monoclinic MgUF5 (#15) by r2SCAN+U shifted to the HSE06 gap => calculated onset above band gap 0.65 eV, onset of direct absorption at 10 per μm 4.27 eV, direct absorption at 589 nm 0.00 per μm, efficiency of an ideal solar cell 0.5 μm thick by direct absorption 2.2 %
monoclinic Pm4N2S3 (#12) by r2SCAN shifted to the HSE06 gap (remark: 4f levels left out) => calculated onset above band gap 0.88 eV, onset of direct absorption at 10 per μm 3.37 eV, direct absorption at 589 nm 0.00 per μm, efficiency of an ideal solar cell 0.5 μm thick by direct absorption 7.6 %
Cd4TeSe3 (Pmm2) by r2SCAN+rVV10 shifted to the HSE06 gap => calculated onset above band gap 0.16 eV, onset of direct absorption at 10 per μm 2.93 eV, direct absorption at 589 nm 5.4 per μm, efficiency of an ideal solar cell 0.5 μm thick by direct absorption 29.2 %
orthorhombic Cu2SiSe3 (#36) by r2SCAN shifted to the HSE06 gap => calculated onset above band gap 0.08 eV, onset of direct absorption at 10 per μm 2.39 eV, direct absorption at 589 nm 5.2 per μm, efficiency of an ideal solar cell 0.5 μm thick by direct absorption 25.7 %
tetragonal Ba8As5Cl (#82) by r2SCAN+rVV10 shifted to the HSE06 gap => calculated onset above band gap 0.03 eV, onset of direct absorption at 10 per μm 2.21 eV, direct absorption at 589 nm 6.4 per μm, efficiency of an ideal solar cell 0.5 μm thick by direct absorption 28.2 %
monoclinic Mn(SO4)Cl (#15) by r2SCAN+U shifted to the HSE06 gap => calculated onset above band gap 0.08 eV, onset of direct absorption at 10 per μm 3.11 eV, direct absorption at 589 nm 0.00 per μm, efficiency of an ideal solar cell 0.5 μm thick by direct absorption 8.9 %
rhombohedral ThOBr (#166) by r2SCAN+rVV10 shifted to the HSE06 gap => calculated onset above band gap 0.04 eV, onset of direct absorption at 10 per μm 1.51 eV, efficiency of an ideal solar cell 0.5 μm thick by direct absorption 31.7 %
trigonal RbTlCeCl6 (#163) by r2SCAN+rVV10 shifted to the HSE06 gap => calculated onset above band gap 0.24 eV, onset of direct absorption at 10 per μm 2.90 eV, direct absorption at 589 nm 0.00 per μm, efficiency of an ideal solar cell 0.5 μm thick by direct absorption 9.0 %
trigonal Na2CdTeS (#156) by r2SCAN+rVV10 shifted to the HSE06 gap => calculated onset above band gap 0.03 eV, onset of direct absorption at 10 per μm 3.17 eV, direct absorption at 589 nm 0.00 per μm, efficiency of an ideal solar cell 0.5 μm thick by direct absorption 16.1 %
tetragonal Rb2CuF6 (#139) by r2SCAN shifted to the HSE06 gap => calculated onset above band gap 0.04 eV, onset of direct absorption at 10 per μm 2.12 eV, direct absorption at 589 nm 8.0 per μm, efficiency of an ideal solar cell 0.5 μm thick by direct absorption 10.1 %
orthorhombic BaLaCuTiO6 (#51) by r2SCAN shifted to the HSE06 gap => calculated onset above band gap 0.14 eV, onset of direct absorption at 10 per μm 2.22 eV, direct absorption at 589 nm 6.2 per μm, efficiency of an ideal solar cell 0.5 μm thick by direct absorption 23.0 %
PtN2Se2 (C2/m) by r2SCAN+rVV10 shifted to the HSE06 gap => calculated onset above band gap 0.27 eV, onset of direct absorption at 10 per μm 2.28 eV, direct absorption at 589 nm 0.00 per μm, efficiency of an ideal solar cell 0.5 μm thick by direct absorption 15.0 %
monoclinic K2PbUSe4 (#10) by r2SCAN+rVV10 shifted to the HSE06 gap => calculated onset above band gap 0.41 eV, onset of direct absorption at 10 per μm 2.87 eV, direct absorption at 589 nm 0.00 per μm, efficiency of an ideal solar cell 0.5 μm thick by direct absorption 10.7 %
monoclinic FeV2O4 (#15) by r2SCAN+U shifted to the HSE06 gap => calculated onset above band gap 0.12 eV, onset of direct absorption at 10 per μm 2.57 eV, direct absorption at 589 nm 0.00 per μm, efficiency of an ideal solar cell 0.5 μm thick by direct absorption 14.9 %
monoclinic K2Rh2USe6 (#12) by r2SCAN+rVV10 shifted to the HSE06 gap => calculated onset above band gap 0.17 eV, onset of direct absorption at 10 per μm 2.40 eV, direct absorption at 589 nm 1.6 per μm, efficiency of an ideal solar cell 0.5 μm thick by direct absorption 22.7 %
orthorhombic ScTaCo2Bi2 (#31) by r2SCAN shifted to the HSE06 gap => calculated onset above band gap 0.54 eV, onset of direct absorption at 10 per μm 1.81 eV, direct absorption at 589 nm 29 per μm, efficiency of an ideal solar cell 0.5 μm thick by direct absorption 19.2 %
tetragonal MnFeSe2 (#115) by r2SCAN+rVV10 shifted to the HSE06 gap => calculated onset above band gap 0.03 eV, onset of direct absorption at 10 per μm 2.42 eV, direct absorption at 589 nm 3.2 per μm, efficiency of an ideal solar cell 0.5 μm thick by direct absorption 22.6 %
Ba4YCo3O12 (Cm) by r2SCAN+U shifted to the HSE06 gap => calculated onset above band gap 0.09 eV, onset of direct absorption at 10 per μm 2.33 eV, direct absorption at 589 nm 4.8 per μm, efficiency of an ideal solar cell 0.5 μm thick by direct absorption 26.4 %
TiTaO4 (P21/c) by r2SCAN+U shifted to the HSE06 gap => calculated onset above band gap 0.49 eV, onset of direct absorption at 10 per μm 2.88 eV, direct absorption at 589 nm 0.58 per μm, efficiency of an ideal solar cell 0.5 μm thick by direct absorption 14.4 %
monoclinic Li3Sc2NpSe6 (#12) by r2SCAN shifted to the HSE06 gap => calculated onset above band gap 0.18 eV, onset of direct absorption at 10 per μm 2.13 eV, direct absorption at 589 nm 9.2 per μm, efficiency of an ideal solar cell 0.5 μm thick by direct absorption 24.3 %
rhombohedral CuZnTi(PO4)3 (#161) by r2SCAN shifted to the HSE06 gap => calculated onset above band gap 0.12 eV, onset of direct absorption at 10 per μm 2.51 eV, direct absorption at 589 nm 0.00 per μm, efficiency of an ideal solar cell 0.5 μm thick by direct absorption 12.6 %
KTiI3 (P1) by r2SCAN+U+rVV10 shifted to the HSE06 gap => calculated onset above band gap 1.27 eV, onset of direct absorption at 10 per μm 4.19 eV, direct absorption at 589 nm 0.00 per μm, efficiency of an ideal solar cell 0.5 μm thick by direct absorption 2.9 %
trigonal Sr2SnSe3 (#164) by r2SCAN+rVV10 shifted to the HSE06 gap => calculated onset above band gap 0.37 eV, onset of direct absorption at 10 per μm 3.15 eV, direct absorption at 589 nm 0.52 per μm, efficiency of an ideal solar cell 0.5 μm thick by direct absorption 16.2 %
monoclinic Sr2La2MgMnO8 (#12) by r2SCAN+U shifted to the HSE06 gap => calculated onset above band gap 0.40 eV, onset of direct absorption at 10 per μm 3.31 eV, direct absorption at 589 nm 0.00 per μm, efficiency of an ideal solar cell 0.5 μm thick by direct absorption 6.2 %